Ag6Co5Ir [#156] / PBE / average volume per atom 14.8 Å³ per atom
GeHfN8Si4 [#82], (001)-plane biaxial strain: -3% / PET-MAD-S 1.6 (machine-learned potential) / energy difference ΔE with respect to the unstrained lattice 16.35 meV atom⁻¹ / average in-plane stress (tensile positive) -8.136 GPa